First-principles data

r²SCAN run on Au1 Ga1 Ti1 Zn1 (Pmmm) finished: lattice constant a = 3.894 Å, lattice constant b = 3.910 Å, lattice constant c = 4.106 Å, density = 10.09 g/cm³, mean distance to the nearest neighbour = 2.759 Å